WPd3 in Pmmn; HSE06 (remark: doubtful: it includes the strain energy of another functional's geometry); ΔH_f: -0.07 eV atom⁻¹